Computed values

Crystal	Space group	Case	Method	Electron affinity [eV]
NiGeO3 (0001) surface	#148	18.2 Å thick layer	r2SCAN+rVV10	3.49
InGaAlP3 (110) surface	#36	7.7 Å thick layer	HISS	3.48